Computed values

Calculations on VZrS3Te (No. 156) with HSE03 yield a maximum atom-resolved spin moment of 1.696 μB. With LDA (VWN), we obtain for CrReFeAl (Pmmm) a calculated band gap of 0.0 eV. Calculations on LaGdCo6B4 (No. 191) with r²SCAN yield a density of states within about 0.4 eV of the Fermi energy of 0.364 states/eV per atom, a DOS spin polarization near EF of 5.09 % and a maximum atom-resolved spin moment of 6.976 μB. With GGA-PBEsol, we obtain for Li4SrAs2 (No. 166) a conduction-band effective mass of 0.37 m₀.